| Formula | System | Theory | Remark | Energy of reactive adsorption from the gas phase, negative for exothermic adsorption [eV] |
|---|---|---|---|---|
| Si(100)-(2×1) with one Cl on each dimer atom and adsorbed ClF₃ | coverage 0.85 per nm², reacted: split into Cl (on Si) and 3 × F (on Si), 3 Cl-F bonds opened | RPBE-D3//r2SCAN+rVV10 | not checked against measurements; other products may be lower | -9.29 |